(11-20)-oriented trigonal ordered GaP0.5As0.5 surface (P3m1), 3.9 Å thick layer / PBE+D4 (remark: doubtful: it includes the strain energy of another functional's geometry) / specific surface energy 0.76 J m-2
monoclinic hafnium zirconium selenide (Hf2ZrSe6) (C2/m), sheet, 3 ML / PBE+D3(BJ) / computed Eg (direct) 0.425 eV
hexagonal gallium nitride (GaN) (P63mc), neutral nitrogen vacancy (V_N), N-rich chemical potentials, 36 atoms per supercell, biaxial ε∥ = +4.5% in (0001) / LDA (remark: doubtful: it includes the strain energy of another functional's geometry) / ΔEf 3.96 eV
B2 CoFe / LDA / DOS within ~0.2 eV of EF 0.832 states/eV per atom / average Fermi velocity 3.456 10⁵ m/s / spin polarization near the Fermi level -61.22 % / maximum atom-resolved spin moment 2.662 μ_B [experiment: ordered moment = 3.05 μB (ordered CsCl type, for Fe, approximate)]